Calculated properties

crystal	functional	remark	0 K thermochemical threshold energy [eV]
the gas-phase ion-pair formation e⁻ + VOCl3 → VOCl2⁺ + Cl⁻ + e⁻	PBE0-D3(BJ)//ωB97X-D3(BJ)	not checked against measurements	9.64
the gas-phase dissociative ionization e⁻ + RhBr(CO)2 → Rh(CO)2 + Br⁺ + 2 e⁻	CCSD(T)//ωB97X-D3(BJ)	not checked against measurements	14.92